Calculated properties

According to r²SCAN with HSE06 band edges, the point defect V_La in In1 La1 S3 in Pnma (remark: further charges may be stable) has a (-/+) transition level above the valence band of 0.26 eV, a (-/+) transition level below the conduction band of 1.53 eV, a (3-/-) transition level above the valence band of 1.04 eV and a (3-/-) transition level below the conduction band of 0.76 eV.

At the HSE06 level, a random alloy of Ge0.857Pb0.143Te in R3m shows a calculated bandgap of 0.86 eV.

At the r²SCAN+rVV10 with HSE06 band edges level, the point defect N_O in beta-V2O5 in P21/m (site 2e at 0.44 0.25 0.32) (remark: further charges may be stable) shows a (2+/3+) triple donor level above the valence band of 1.04 eV, a (2+/3+) triple donor level below the conduction band of 1.85 eV, a (-/2+) transition level above the valence band of 1.73 eV and a (-/2+) transition level below the conduction band of 1.16 eV.

According to r2SCAN, the (100) surface of PtGeSe in Pca21 (ending in GeSe over Pt, from the bulk band edges) has an E_vac − E_VBM of 5.57 eV.

At the HSE06 level, the Zr_Ga–F_O pair in beta-Ga2O3 (remark: shallow levels aren't counted) shows an only stable defect charge of 2 e.

At the r2SCAN level, a dilute solid solution of copper in Ni2 P2 Sr1 in I4/mmm (remark: it replaces Ni) shows a dissolution energy at saturation of 0.31 eV and a ΔV of 1.8 Å³ per solute atom.

According to HSE06, the W_Hf–Ga_Hf pair in Hf1 O4 Zr1 in Pc (an ordered alloy) (remark: some electrons of Ga_Hf–W_Hf(-7) may be the host's own; Ga_Hf–W_Hf(-7) may not be converged; the host may rearrange around Ga_Hf–W_Hf(-7); a level of Ga_Hf–W_Hf may be missing) has a metastable (7-/6-) transition level above the valence band of 5.34 eV and a metastable (7-/6-) transition level below the conduction band of 0.24 eV.

According to r²SCAN+rVV10 with HSE06 band edges, the point defect Li_Hg in As4 Ge1 Hg2 Si1 in I-4 (site 2c at 0 0.5 0.25, in the growth that favours it most) has a ΔEf(q = 0) with the Fermi energy at the VBM of 0.12 eV and a ΔEf(q = -1) with the Fermi energy at the VBM of 0.16 eV.

According to HSE06, the point defect Dy_i in Dy2 O1 S2 in P21/c (remark: further charges may be stable; 4f levels left out) has a (2+/3+) triple donor level above the valence band of 2.16 eV, a (2+/3+) triple donor level below the conduction band of 1.38 eV, a (0/2+) transition level above the valence band of 2.48 eV and a (0/2+) transition level below the conduction band of 1.07 eV.

At the PBE0 level, the H_i–Li_Al pair in wurtzite AlN shows a (0/+) donor level above the valence band of 0.89 eV, a (-/0) acceptor level above the valence band of 1.46 eV and a (3-/-) transition level above the valence band of 5.41 eV.

At the r2SCAN level, the (001) surface of In1 O1 in I4/mmm (In termination above 2 O, from the bulk band edges) shows an E_vac − E_VBM of 5.40 eV.

According to r2SCAN, a disordered solid solution of Mo0.5W0.5C in P-6m2 has an atomic volume of 10.4 Å3/atom.

At the r²SCAN+rVV10 level, a disordered solid solution of Zn0.514Cd0.486Te in F-43m shows an E_f of -0.52 eV/atom.

At the r²SCAN with HSE06 band edges level, Mg on Li's site in Cs3LiTi7O16 in P1 (in the growth that favours it most) (remark: further charges may be stable) shows a defect formation energy with EF halfway between the VBM and CBM of -2.32 eV.

According to r2SCAN, the Ni_i–Zn_Si pair in diamond cubic Si (remark: at or just beyond a band edge in HSE06) has a (0/+) donor level above the valence band of -0.06 eV and a (2-/-) double acceptor level above the valence band of 0.86 eV.

According to r²SCAN+rVV10 with HSE06 band edges, the point defect Ni_Cu in stannite-type Cu2CdSiTe4 (in the growth that favours it most) has a ΔEf(q = +1) with the Fermi energy at the VBM of 1.08 eV, a ΔEf(q = 0) with the Fermi energy at the VBM of 1.44 eV and a ΔEf(q = -1) with the Fermi energy at the VBM of 2.43 eV.

According to DD-RSH-CAM, N on Se's site in Cu2MgSiSeS3 in Cm (remark: further charges may be stable) has a (-/0) acceptor level above the valence band of 1.35 eV and a (-/0) acceptor level below the conduction band of 2.02 eV.

According to r²SCAN+rVV10 with HSE06 band edges, the point defect V_O in I1 K3 O1 in Pm-3m (remark: further charges may be stable) has a number of unpaired electrons per defect of charge +2 of 0.00, a number of unpaired electrons per defect of charge +1 of 1 and a number of unpaired electrons per defect of charge 0 of 0.00.

According to r2SCAN, the point defect V_Tl^{0} in Li5 Tl2 in R-3m (Tl-rich) has a formation energy E_f of 1.23 eV.

According to r²SCAN+rVV10, the (010) surface of Ge4 Sn1 Te5 in Immm (Ge4 Sn1 Te5 termination above Ge4 Sn1 Te5) has an average surface stress (fxx + fyy)/2 (positive in tension) of -0.1 N/m.

At the r²SCAN+rVV10 level, the point defect V_Te^{0} in Hf1 Te3 in P21/m (site 2e at 0.07 0.25 0.83, Te-rich) shows a formation energy E_f of 0.47 eV.

At the r2SCAN level, the (10-10) surface of Ag2 Al1 Ga1 O4 in P-3m1 (AgO2 termination above GaAl) shows an outward displacement of the outermost Ag atoms relative to the slab centre of 0.08 Å.

At the r²SCAN with HSE06 band edges level, the point defect Ge_i in Ba2 Ge1 in Pnma (in the growth that favours it most) (remark: further charges may be stable) shows a defect formation energy with EF halfway between the VBM and CBM of 1.30 eV.

At the r2SCAN level, the (20-1) surface of Nb4 Pt3 Rh1 in C2/m (Pt termination above Nb, Pt, Nb and Rh and, on the other side, Nb termination above Pt, Nb and Rh) shows a mean E_surf of 2.80 J/m^2 and a directionally averaged mean tensile surface stress f of 0.9 N/m.